{"compound": "Ta5Sb", "space_group": "P-62m", "method": "r2SCAN meta-GGA", "computed bandgap energy [eV]": 0.00}
{"compound": "L12 TaIr3", "space_group": "Pm-3m", "method": "HSE06 hybrid DFT", "computed bandgap energy [eV]": 0.00}